DFT results

[r2SCAN+rVV10] La3TaO7 (110)/BeTe (111)B junction, lattice match 2: work of separation = 1.97 J/m², closest atomic contact across the interface = 1.48 angstrom, interface dipole Δ = -3.24 eV
[r2SCAN+rVV10] Pnma YScO3(110) on R-3m MgB9N(0001): work of separation = 2.06 J/m², closest atomic contact across the interface = 1.42 angstrom, interface dipole Δ = -1.63 eV